First-principles data

| crystal | system | method | remark | number of contacts per unit area between film Ti and electrode Sr atoms [per nm²] | smallest interatomic separation between film-side Ti and electrode-side Sr [Å] | average Ti(film)–Sr(electrode) bond length [Å] | number of contacts per unit area between film Pb and electrode Sr atoms [per nm²] | smallest interatomic separation between film-side Pb and electrode-side Sr [Å] | average Pb(film)–Sr(electrode) bond length [Å] |
|---|---|---|---|---|---|---|---|---|---|
| P4mm PbTiO3(001) ferroelectric capacitor with SrO-terminated SrRuO3(001) top and bottom electrodes in short circuit | 17 cation planes thick, ending in TiO2, cubic perovskite SrRuO3 strained to fit the film, abrupt single-domain model, with Sn in place of all the outermost cations at its top interface, polarized away from the top interface, at the interface that the polarization points toward | r2SCAN+rVV10 | not checked against measurements | 26.6 | 3.43 | 3.43 | 6.6 | 4.00 | 4.00 |